Computed values

Formula & Space group & Method & Result \\
\hline
In$_{6}$SnBi$_{4}$ & P$\bar{6}$m2, no. 187 & r2SCAN+rVV10 & average In Bader charge 0.14 e; average Sn Bader charge -0.05 e; average Bi Bader charge -0.19 e \\
Sr$_{3}$Fe$_{2}$RuO$_{9}$ & P4/mmm, no. 123 & r2SCAN+U & average Sr Bader charge 1.64 e; average Fe Bader charge 1.92 e; average Ru Bader charge 2.14 e; average O Bader charge -1.21 e \\